{"compound": "the aqueous conversion of [RuF4(OH)(H2O)]⁻ (octahedral, triplet) to [RuF4(OH)(H2O)]⁻ (octahedral, singlet)", "method": "ωB97M-V/SMD//B3LYP-D4 with no outer waters", "remark": "not checked against measurements", "standard Gibbs energy change (ΔG°, 25 °C) [kJ mol⁻¹]": 70.7}
{"compound": "atomic H adsorbed on Al/Ni-terminated NiAl(110) precovered with 4.3 CN per nm²", "system": "simulation cell of 0.94 nm² in the surface plane", "method": "rev-vdW-DF2", "remark": "this method missed its lab check on clean surfaces; the search may have missed a lower arrangement of the layer", "reaction energy of formation from gaseous H2 [eV]": -0.24, "ΔΔE_ads vs. clean surface (positive = weaker binding) [eV]": 0.06}
{"compound": "AlN", "space_group": "P6_3mc", "system": "wurtzite phase, under uniaxial tensile stress in the [10-10] direction", "method": "RPBE", "remark": "the same calculation in r2SCAN missed its lab check", "ideal tensile strength (first maximum of the true stress) [GPa]": 39.8}
{"compound": "non-crystalline In–Ga–Zn oxide with [In]:[Ga]:[Zn] = 5:1:6", "system": "O atom (neighbours Zn at 1.97 Å (which has 4 O), Zn at 2.06 Å (5 O), In at 2.09 Å (6 O)), melt-quench model no. 3, without defects, 1 eV smearing, energy calibration from the experimental ZnO peak position", "method": "LAK with a full core hole on r²SCAN geometries", "remark": "such values missed their lab check; a learned potential made the glass", "oxygen K-edge absorption peak energy (5th of 5 peaks) [eV]": 546.1}